| crystal | space group | system | method | minimum optical phonon frequency ω_min at the Γ point (imaginary modes negative) [cm⁻¹] |
|---|---|---|---|---|
| Cs2PuCl6 | P-3m1 | +0.8% biaxial strain in the (11-20) plane | PBEsol | 37.14 |